Computed values

When Sn₃S₂Se₄ (space group R3) is calculated with PET-OMat-S+D3(BJ) (machine-learned potential), the formation energy is -0.4 eV/atom. We ran DFT (PBEsol) on AlCuNi (space group Imm2) (remark: doubtful: it includes the strain energy of another functional's geometry) and found that its formation energy is -0.3 eV/atom. We ran DFT (PBE) on Ga₂InAlO₆ (space group R3) and found that its formation energy is -2.0 eV/atom. When a sheet of In5GaTe6 is calculated with LAK (remark: doubtful: it includes the strain energy of another functional's geometry), the formation energy is -0.5 eV/atom. When ordered Sn₀.₇₅Si₀.₂₅O₂ (space group C2) is calculated with DFT (PBEsol), the formation energy is -1.9 eV/atom. When ordered In₀.₂₅Ga₀.₇₅Se (space group Cm) is calculated with rev-vdW-DF2, the formation energy is -0.5 eV/atom. We ran DFT-LDA on Cd₂LiAg₃ (space group P3̄m1) and found that its formation energy is -0.2 eV/atom. When Sn2SiGeO8 (space group P1) is calculated with LAK (remark: doubtful: it includes the strain energy of another functional's geometry), the formation energy is -2.0 eV/atom. We ran DFT-LDA on BiSbSe₂Te (space group P2/m) and found that its formation energy is -0.2 eV/atom. We ran DFT-LDA on VTiTa₂O₈ (space group Cm) and found that its formation energy is -3.0 eV/atom. We ran MACE-MPA-0 (machine-learned potential) on PtRu₂ (space group Immm) and found that its formation energy is 0.0 eV/atom. We ran SevenNet-0 (machine-learned potential) on BiSc2SbSe2Te4 (space group Pm) and found that its formation energy is -0.8 eV/atom.